DFT results

Task: estimate the r²SCAN molecular dynamics result for the recoil ejection of Cl from the surface of initially adsorbate-free Cu(110) slab with Cl added at an areal density of 16.7 nm⁻² (5.866 eV primary knock-on atom Cl, 2.61 Å deeper than the outermost atom, 2 Cl–Cu bonds to the slab, directed along the normal toward vacuum, 0.72 nm² cell, 0 K, one simulation).
Answer: E<sub>kin</sub>,⊥ of the Cl atom at 77.76 fs 2.09 eV, E<sub>kin</sub>,⊥ of the Cl atom at 91.66 fs 1.71 eV, E<sub>kin</sub>,⊥ of the Cl atom at 110.13 fs 1.42 eV, E<sub>kin</sub>,⊥ of the Cl atom at 130.1 fs 1.23 eV and E<sub>kin</sub>,⊥ of the Cl atom at 147.74 fs 1.12 eV